Simulation summary

amorphous form of InGaZnO<sub>4</sub>, H atom (of a hydroxyl; nearest O at 1.042 and 1.43 Å; its O has Ga at 1.84 Å (which has 4 O), In at 2.12 Å (5 O)) at interstitial H (charge +1; as a hydroxyl; nearest metals Ga at 2.3 Å, In at 2.7 Å, In at 2.8 Å, Ga at 2.8 Å and In at 3.0 Å) | LAK on r2SCAN geometries (remark: such values missed their lab check, which had only other elements; a learned potential made the glass) | C_Q(²H): 0.112 MHz | η (EFG): 0.16
amorphous In2O3, H atom (neighbours In at 1.94 Å (which has 5 O), In at 2.03 Å (5 O); nearest O at 2.48 and 2.59 Å) at an O vacancy holding one H (charge +1; as H on metal; the missing O was bonded to 4 In; nearest metals In at 2.0 Å, In at 2.1 Å, In at 2.4 Å, In at 2.4 Å and In at 3.7 Å) | LAK on r2SCAN geometries (remark: such values missed their lab check, which had only other elements; a learned potential made the glass) | C_Q(²H): 0.047 MHz | η (EFG): 0.16
amorphous In-Ga-Zn oxide (In:Ga:Zn = 2:2:1), H atom (neighbours In at 1.89 Å (which has 5 O), In at 1.92 Å (5 O); nearest O at 2.62 and 2.69 Å) at interstitial H (charge -1; as H on metal; nearest metals In at 1.9 Å, In at 1.9 Å, Zn at 3.0 Å, Ga at 3.3 Å and In at 3.4 Å) | LAK on r2SCAN geometries (remark: such values missed their lab check, which had only other elements; a learned potential made the glass; usually not the lowest form at this charge) | C_Q(²H): 0.062 MHz | η (EFG): 0.19
a-Ga-Zn-O (cation ratio Ga:Zn = 2:1), H atom (of a hydroxyl; nearest O at 1.017 and 1.59 Å; its O has Zn at 1.91 Å (which has 4 O), Zn at 1.95 Å (4 O), Zn at 2.07 Å (4 O)) at interstitial H (charge +1; as a hydroxyl; nearest metals Zn at 2.2 Å, Zn at 2.4 Å, Zn at 2.5 Å, Ga at 2.7 Å and Zn at 2.9 Å) | HSE06 on r2SCAN geometries (remark: such values missed their lab check, which had only other elements; a learned potential made the glass) | C_Q(²H): 0.159 MHz | η (EFG): 0.04
amorphous indium gallium zinc oxide with an atomic ratio of In:Ga:Zn = 1:1:2, H atom (neighbours In at 1.71 Å (which has 4 O), Zn at 1.84 Å (3 O); nearest O at 2.58 and 2.58 Å; H at 2.23 Å) at an O vacancy holding two H (charge 0; as two H on metals; the missing O was bonded to 2 In and 2 Zn; nearest metals Zn at 2.1 Å, Zn at 2.2 Å, In at 2.2 Å, In at 2.5 Å and Zn at 3.5 Å) | LAK on r2SCAN geometries (remark: such values missed their lab check, which had only other elements; a learned potential made the glass) | C_Q(²H): 0.090 MHz | η (EFG): 0.07
amorphous form of Ga<sub>2</sub>O<sub>3</sub>, H atom (neighbours Ga at 1.72 Å (which has 4 O), Ga at 1.78 Å (4 O); nearest O at 2.48 and 2.53 Å) at an O vacancy holding one H (charge -1; as H on metal; the missing O was bonded to 3 Ga; nearest metals Ga at 1.8 Å, Ga at 1.9 Å, Ga at 2.4 Å, Ga at 3.3 Å and Ga at 3.6 Å) | HSE06 on r2SCAN geometries (remark: such values missed their lab check, which had only other elements; a learned potential made the glass; metals trap two of the electrons, and in HSE06 such forms are almost never as stable as charge +1) | C_Q(²H): 0.083 MHz | η (EFG): 0.02
amorphous In-Ga-Zn oxide (In:Ga:Zn = 1:2:1), H atom (neighbours Ga at 1.58 Å (which has 3 O), Zn at 2.05 Å (4 O); nearest O at 2.40 and 2.52 Å) at interstitial H (charge -1; as H on metal; nearest metals Ga at 1.6 Å, Zn at 2.1 Å, Ga at 2.7 Å, Ga at 3.1 Å and Ga at 3.2 Å) | r²SCAN (remark: such values missed their lab check, which had only other elements; a learned potential made the glass; usually not the lowest form at this charge; includes a lasting rearrangement of the glass) | C_Q(²H): 0.072 MHz | η (EFG): 0.21
a-In-Ga-O (cation ratio In:Ga = 1:2), H atom (neighbours In at 1.83 Å (which has 4 O), Ga at 2.08 Å (4 O); nearest O at 2.44 and 2.71 Å) at an O vacancy holding one H (charge +1; as H on metal; the missing O was bonded to 1 In and 3 Ga; nearest metals Ga at 2.1 Å, Ga at 2.1 Å, In at 2.2 Å, Ga at 2.4 Å and Ga at 3.2 Å) | HSE06 on r2SCAN geometries (remark: such values missed their lab check, which had only other elements; a learned potential made the glass) | C_Q(²H): 0.052 MHz | η (EFG): 0.21
a-In-Zn-O (cation ratio In:Zn = 2:1), H atom (neighbours Zn at 1.72 Å (which has 4 O), In at 1.86 Å (4 O); nearest O at 2.73 and 2.84 Å) at an O vacancy holding two H (charge +2; as one H on metal and a hydroxyl; the missing O was bonded to 2 In and 2 Zn; nearest metals In at 2.0 Å, Zn at 2.1 Å, In at 2.7 Å, Zn at 3.3 Å and Zn at 3.4 Å) | r²SCAN (remark: such values missed their lab check, which had only other elements; a learned potential made the glass) | C_Q(²H): 0.067 MHz | η (EFG): 0.14
a-In-Ga-O (cation ratio In:Ga = 1:5), H atom (of a hydroxyl; nearest O at 0.973 and 2.00 Å; its O has Ga at 1.88 Å (which has 4 O), In at 2.14 Å (6 O)) at interstitial H (charge +1; as a hydroxyl; nearest metals Ga at 2.4 Å, Ga at 2.6 Å, In at 2.7 Å, Ga at 2.9 Å and Ga at 3.6 Å) | LAK on r2SCAN geometries (remark: such values missed their lab check, which had only other elements; a learned potential made the glass) | C_Q(²H): 0.269 MHz | η (EFG): 0.06
amorphous In-Ga oxide (In:Ga = 1:1), H atom (of a hydroxyl; nearest O at 1.038 and 1.46 Å; its O has Ga at 1.86 Å (which has 4 O), In at 2.14 Å (5 O)) at interstitial H (charge +1; as a hydroxyl; nearest metals Ga at 2.4 Å, In at 2.7 Å, Ga at 2.8 Å, In at 2.9 Å and In at 3.1 Å) | LAK on r2SCAN geometries (remark: such values missed their lab check, which had only other elements; a learned potential made the glass; includes a lasting rearrangement of the glass) | C_Q(²H): 0.117 MHz | η (EFG): 0.16
amorphous In-Ga-Zn oxide (In:Ga:Zn = 10:1:1), H atom (of a hydroxyl; nearest O at 0.984 and 1.75 Å; its O has In at 2.07 Å (which has 6 O), In at 2.26 Å (6 O)) at interstitial H (charge +1; as a hydroxyl; nearest metals Ga at 2.4 Å, In at 2.6 Å, In at 2.9 Å, In at 3.1 Å and In at 3.3 Å) | HSE06 on r2SCAN geometries (remark: such values missed their lab check, which had only other elements; a learned potential made the glass; includes a lasting rearrangement of the glass) | C_Q(²H): 0.234 MHz | η (EFG): 0.09
amorphous In-Ga-Zn oxide (In:Ga:Zn = 1:1:4), H atom (neighbours Zn at 1.60 Å (which has 3 O), Zn at 1.73 Å (4 O); nearest O at 2.62 and 2.72 Å) at interstitial H (charge -1; as H on metal; nearest metals Zn at 1.6 Å, Zn at 1.7 Å, Zn at 2.9 Å, Ga at 3.2 Å and In at 3.5 Å) | r²SCAN (remark: such values missed their lab check, which had only other elements; a learned potential made the glass; usually not the lowest form at this charge; includes a lasting rearrangement of the glass) | C_Q(²H): 0.061 MHz | η (EFG): 0.54
amorphous indium gallium zinc oxide with an atomic ratio of In:Ga:Zn = 4:2:3, H atom (neighbours In at 1.94 Å (which has 5 O), In at 2.09 Å (5 O); nearest O at 2.64 and 2.72 Å) at an O vacancy holding two H (charge +2; as one H on metal and a hydroxyl; the missing O was bonded to 3 In and 1 Zn; nearest metals In at 2.0 Å, Zn at 2.1 Å, In at 2.3 Å, In at 2.7 Å and Ga at 3.1 Å) | HSE06 on r2SCAN geometries (remark: such values missed their lab check, which had only other elements; a learned potential made the glass) | C_Q(²H): -0.028 MHz | η (EFG): 0.74
amorphous In-Ga-Zn oxide (In:Ga:Zn = 2:1:1), H atom (of a hydroxyl; nearest O at 0.969 and 2.46 Å; its O has Zn at 1.99 Å (which has 4 O), In at 2.23 Å (6 O), In at 2.35 Å (7 O)) at interstitial H (charge -1; as a hydroxyl; nearest metals Zn at 2.3 Å, In at 2.6 Å, In at 2.7 Å, In at 3.0 Å and In at 3.0 Å) | LAK on r2SCAN geometries (remark: such values missed their lab check, which had only other elements; a learned potential made the glass; it may ionize in a larger cell; metals trap two of the electrons, and in HSE06 such forms are almost never as stable as charge +1) | C_Q(²H): 0.293 MHz | η (EFG): 0.04
amorphous indium gallium zinc oxide with an atomic ratio of In:Ga:Zn = 1:3:2, H atom (of a hydroxyl; nearest O at 1.013 and 1.62 Å; its O has Ga at 1.97 Å (which has 4 O), Zn at 2.00 Å (4 O), Zn at 2.08 Å (4 O)) at interstitial H (charge +1; as a hydroxyl; nearest metals Ga at 2.5 Å, Zn at 2.6 Å, Zn at 2.6 Å, Zn at 2.7 Å and Zn at 2.7 Å) | r²SCAN (remark: such values missed their lab check, which had only other elements; a learned potential made the glass) | C_Q(²H): 0.163 MHz | η (EFG): 0.04
a-In-Ga-O (cation ratio In:Ga = 2:1), H atom (neighbours In at 1.86 Å (which has 6 O), In at 2.11 Å (3 O); nearest O at 2.47 and 2.62 Å) at an O vacancy holding one H (charge -1; as H on metal; the missing O was bonded to 2 In and 1 Ga; nearest metals In at 1.4 Å, In at 1.9 Å, Ga at 2.2 Å, In at 3.4 Å and In at 3.4 Å) | HSE06 on r2SCAN geometries (remark: such values missed their lab check, which had only other elements; a learned potential made the glass; metals trap two of the electrons, and in HSE06 such forms are almost never as stable as charge +1) | C_Q(²H): 0.042 MHz | η (EFG): 0.20
amorphous indium gallium zinc oxide with an atomic ratio of In:Ga:Zn = 2:1:2, H atom (of a hydroxyl; nearest O at 0.990 and 1.74 Å; its O has Zn at 2.03 Å (which has 5 O), In at 2.10 Å (5 O), Zn at 2.32 Å (6 O)) at an O vacancy holding two H (charge +2; as one H on metal and a hydroxyl; the missing O was bonded to 3 In and 1 Ga; nearest metals Ga at 1.8 Å, In at 2.3 Å, In at 2.5 Å, In at 2.5 Å and Ga at 3.6 Å) | HSE06 on r2SCAN geometries (remark: such values missed their lab check, which had only other elements; a learned potential made the glass) | C_Q(²H): 0.215 MHz | η (EFG): 0.05
amorphous In-Ga-Zn oxide (In:Ga:Zn = 1:4:1), H atom (neighbours In at 1.86 Å (which has 5 O), In at 1.99 Å (5 O); nearest O at 2.59 and 2.77 Å) at interstitial H (charge -1; as H on metal; nearest metals In at 1.9 Å, In at 2.0 Å, Zn at 2.8 Å, In at 2.9 Å and Ga at 3.2 Å) | LAK on r2SCAN geometries (remark: such values missed their lab check, which had only other elements; a learned potential made the glass; usually not the lowest form at this charge) | C_Q(²H): 0.050 MHz | η (EFG): 0.43
amorphous indium gallium zinc oxide with an atomic ratio of In:Ga:Zn = 2:3:1, H atom (of a hydroxyl; nearest O at 0.990 and 1.62 Å; its O has Ga at 1.86 Å (which has 4 O), Ga at 2.18 Å (5 O)) at interstitial H (charge -1; as a hydroxyl; nearest metals Ga at 2.5 Å, Ga at 2.6 Å, Ga at 2.6 Å, In at 2.9 Å and In at 2.9 Å) | LAK on r2SCAN geometries (remark: such values missed their lab check, which had only other elements; a learned potential made the glass; it may ionize in a larger cell; metals trap two of the electrons, and in HSE06 such forms are almost never as stable as charge +1) | C_Q(²H): 0.210 MHz | η (EFG): 0.05
amorphous In-Ga-Zn oxide (In:Ga:Zn = 5:1:6), H atom (neighbours Ga at 1.65 Å (which has 3 O), In at 1.89 Å (4 O); nearest O at 2.75 and 2.76 Å) at an O vacancy holding one H (charge +1; as H on metal; the missing O was bonded to 1 In, 1 Ga and 1 Zn; nearest metals Ga at 1.8 Å, In at 2.0 Å, Zn at 2.8 Å, In at 3.4 Å and Zn at 3.7 Å) | LAK on r2SCAN geometries (remark: such values missed their lab check, which had only other elements; a learned potential made the glass) | C_Q(²H): 0.072 MHz | η (EFG): 0.33
amorphous indium gallium zinc oxide with an atomic ratio of In:Ga:Zn = 3:1:2, H atom (neighbours In at 1.96 Å (which has 5 O), In at 2.00 Å (5 O); nearest O at 2.73 and 2.89 Å) at an O vacancy holding one H (charge -1; as H on metal; the missing O was bonded to 3 In; nearest metals In at 1.5 Å, In at 2.2 Å, Ga at 2.5 Å, In at 2.7 Å and In at 3.5 Å) | LAK on r2SCAN geometries (remark: such values missed their lab check, which had only other elements; a learned potential made the glass; it may ionize in a larger cell; metals trap two of the electrons, and in HSE06 such forms are almost never as stable as charge +1; includes a lasting rearrangement of the glass) | C_Q(²H): 0.055 MHz | η (EFG): 0.12
amorphous indium gallium zinc oxide with an atomic ratio of In:Ga:Zn = 3:1:1, H atom (neighbours In at 1.79 Å (which has 5 O), Ga at 1.84 Å (4 O); nearest O at 2.37 and 2.44 Å) at interstitial H (charge -1; as H on metal; nearest metals In at 1.8 Å, Ga at 1.8 Å, In at 3.1 Å, Ga at 3.1 Å and In at 3.4 Å) | r²SCAN (remark: such values missed their lab check, which had only other elements; a learned potential made the glass; usually not the lowest form at this charge) | C_Q(²H): 0.057 MHz | η (EFG): 0.44